First-principles data

Q: What does HSEsol give for iron arsenide (Fe₂As) in P4/nmm?
A: The net magnetization is 1.97 μB per atom.

Q: What does revPBE give for Ba3NiTa2O9 in P-3m1 (remark: in its own antiferromagnetic order)?
A: The net magnetization is 0.00 μB per atom.